DFT results

formula & symmetry & case & method & cutoff frequency for 50% of the phonon heat transport [cm^-1] & cutoff frequency for 90% of the phonon heat transport [cm^-1] \\
\hline
Rb2CuBr2Cl2 & Cmce & at 300 K & r2SCAN+rVV10 & 31 & 66 \\
Fe1 O6 Sb1 Ti1 & P4$_{2}$nm & at 600 K & r2SCAN+U & 87 & 254 \\
Cl1 O8 Pr3 Si2 & C2/c & at 600 K & r²SCAN & 64 & 536 \\
Fe1 Nb1 S5 & P2$_{1}$/m & at 600 K & r2SCAN+rVV10 & 54 & 169 \\
EuB4O7 & Pmn21 & at 600 K & r²SCAN & 88 & 583 \\
cubic ZnIn$_{2}$S$_{4}$ & Fd$\bar{3}$m & at 300 K & r²SCAN & 33 & 94 \\
Sr3Si2As4 & C2/c & at 600 K & r2SCAN+rVV10 & 47 & 114 \\
lead-tin yellow type I (Pb$_{2}$SnO$_{4}$) & P4$_{2}$/mbc & at 300 K & r²SCAN & 28 & 237 \\